Calculated properties

Compound; Symmetry; System; Functional; Result
tetragonal Zr-Pd-Ag compound Zr2Pd9Ag; P4/mmm; point defect Co_Pd (site 3 of 4), 1-in-18 replacement; r2SCAN meta-GGA; "density of states within about 0.4 eV of the Fermi level 0.474 states/eV per atom; spin polarisation near the Fermi level -16.05 %; net spin moment of the cell 1.985 μB; largest spin moment on one atom 1.889 μB"
tetragonal Ru-Cu-Al compound Ru3CuAl4; P4/mmm; point defect Zn_Al, 6.25% Zn substitution; r2SCAN meta-GGA; density of states within about 0.4 eV of the Fermi level 0.421 states/eV per atom
trigonal In4N2PAs; P3m1; -; r2SCAN+SOC; density of states within about 0.4 eV of the Fermi level 0.083 states/eV per atom
hexagonal scandium copper germanide (ScCuGe); P-62m; point defect In_Ge (next to 6 Cu and 3 Sc), 5.56% In substitution; HISS; density of states within about 0.4 eV of the Fermi level 0.133 states/eV per atom